Calculated properties

| formula | space group | system | method | remark | defect formation enthalpy ΔH$_{f}$ [eV] |
|---|---|---|---|---|---|
| PdCuP$_{2}$O$_{7}$ | C2, No. 5 | Kr$_{i}^{×}$, relative to the pure elements, supercell of 33 atoms | BEEF-vdW | not the ground state; doubtful: it includes the strain energy of another functional's geometry | 2.44 |
| ZrMoSeTe3 | P3m1 | neutral Mo vacancy, 24-atom cell, from the pure elements | r²SCAN+rVV10 | - | 3.28 |
| FePt2Ni5 | Cmmm | neutral Fe vacancy, 32-atom cell, from the pure elements | GGA-PBEsol | - | 1.90 |
| Na2LaBiTe4 | P2/m | neutral La-on-Na antisite (site 2 of 2), 32-atom cell, from the pure elements | GGA-PBEsol | doubtful | -0.56 |
| LaRuIn | P31m, No. 157 | In$_{Ru}^{×}$ (next to 6 In and 3 La), relative to the pure elements, supercell of 27 atoms | r²SCAN | - | -0.38 |
| LaPtGaN | P4/nmm, No. 129 | Ga$_{Pt}^{×}$, relative to the pure elements, supercell of 32 atoms | TPSS | doubtful: it includes the strain energy of another functional's geometry | 0.94 |
| NiZnAs | P4/nmm, No. 129 | Zn$_{Ni}^{×}$, relative to the pure elements, supercell of 24 atoms | r²SCAN | - | 0.93 |
| Ag$_{4}$Zn$_{3}$ | Cmmm, No. 65 | Va$_{Ag}^{×}$ (15-fold site), 28-atom supercell, Zn-rich conditions | r²SCAN | - | 0.79 |
| Ta$_{2}$Nb$_{5}$ | C2/m, No. 12 | Va$_{Nb}^{×}$ (next to 5 Nb and 3 Ta), 28-atom supercell, Nb-rich conditions | HSE06 | doubtful: it includes the strain energy of another functional's geometry | 3.08 |
| RuPtGa$_{2}$ | P4/mmm, No. 123 | Va$_{Pt}^{×}$, relative to the pure elements, supercell of 32 atoms | GGA-PBEsol | - | 1.19 |
| CaGaI3 | C2/m | neutral Ga vacancy, 30-atom cell, from the pure elements | r²SCAN | - | 0.83 |
| NbWIr$_{2}$ | Pmmm, No. 47 | Va$_{Nb}^{×}$, relative to the pure elements, supercell of 32 atoms | PET-MAD-S 1.6 (machine-learned potential) | - | 3.03 |